DFT results

When the (110) surface of MgAgSn in F-43m (18.2 Å film) is calculated with LDA, the density of states within about 0.2 eV of the Fermi level is 0.387 states/eV per atom.